First-principles data

amorphous In-Ga-Zn oxide (In:Ga:Zn = 2:1:3), O atom (bonded to 1 In, 1 Ga and 2 Zn; 2.76 Å from the defect) at interstitial H (charge -1; as H on metal; nearest metals Zn at 1.6 Å, In at 1.9 Å, Zn at 2.4 Å, Zn at 2.5 Å and Ga at 2.9 Å) by LAK on r²SCAN geometries (remark: such values missed their lab check; a learned potential made the glass; usually not the lowest form at this charge) → NQCC C_Q for ¹⁷O -3.00 MHz